| formula | space group | case | method | remark | a_iso(⁹¹Zr) [MHz] |
|---|---|---|---|---|---|
| monoclinic zirconia | - | N_{O}-Nb_{Zr}, charge +1, spin 1/2, on the O site with 3 Zr at a mean 2.09 Å, about C1 symmetry, nucleus: Zr with 6 O at 2.03 to 2.27 Å and 1 N at 2.25 Å, 2.25 Å from the atom with the most spin | DFT-HSE06 | hardly checked against measurements for such a metal; this charge is never the stable one; the isotropic part is numerically unsure by about 3 MHz; the isotropic part lacks core polarization | 8.24 |
| HZO (HfZrO4) | Pc | Sr_{Hf}, polar orthorhombic phase, Hf and Zr in alternate (001) planes, charge -1, spin 1/2, about C1 symmetry, nucleus: Zr with 7 O at 2.03 to 2.29 Å, 4.01 Å from the atom with the most spin | PBEsol on HSE06 geometries | this charge is never the stable one; the isotropic part is numerically unsure by about 3 MHz; the isotropic part lacks core polarization | -11.2 |